DFT results

isolated slab with 5 metal-atom layers built from bulk non-polar Pbcn Hf0.5Zr0.5O2 in the (111) orientation, indexed with a = 4.9 Å, b = 5.7 Å, c = 5.2 Å, Hf and Zr on alternating planes, each surface with 2 NH in place of O per 48 Å² by LDA on r2SCAN+rVV10 geometries (remark: not checked against measurements; it may have no barrier to the lower form; only metastable) => surface energy (mean of both faces, relative to the crystal and free NH3 and H2O at 0 K) 2.25 J/m², energy relative to the bulk monoclinic (P21/c) phase and free NH3 and H2O at 0 K 874.5 meV per cation
W (Pm-3n), I(i), at 1 bar I2, assuming no compound formation by DFT (r2SCAN) (remark: not checked against measurements; the small cell strains the interstitial, raising its energy) => log10 of the solubility in I atoms per host atom (100 °C) -168.7, log10 of the solubility in I atoms per host atom (400 °C) -95.7, log10 of the solubility in I atoms per host atom (800 °C) -61.8
β-phase Si3N4 (0001) surface with areal densities of 6.0 NH2/nm² and 6.0 NH/nm², band of the antisymmetric Si-N stretch of NH bonded to two Si (one mode per cell) at the reacting site after the step N-H* + Si(nPr)(OMe)3 → N-Si(nPr)(OMe)2* + MeOH, 1.5 nm² supercell by DFT-PBEsol (remark: such values missed their lab check in r2SCAN+rVV10; the product may have lower forms) => harmonic wavenumber 952 cm-1
HfO2 in the tetragonal P42/nmc structure with Gd replacing 12.5% of the cations, charge-balanced by vacancies on 3.12% of the O sites, epitaxially strained to the (111) plane of the polar phase at +2% biaxial strain, in its own lowest-energy orientation, single Hf28Gd4O62 SQS by HSE06 on r2SCAN+rVV10 geometries (remark: not checked against measurements; the tetragonal cell is distorted, and is tetragonal only on average; 4f levels left out) => calculated band gap (counting any defect levels) 5.87 eV